DFT results

Crystal  Space group  Functional  Result
Ba3BiMnF5 (barium bismuth manganese fluoride)  P4/nmm  r2SCAN+U  volumetric mass density 5.73 g/cc; ΔE vs. competing phases -24 meV atom⁻¹
Sr2SbI  R3m  HSE  computed E_gap 1.8 eV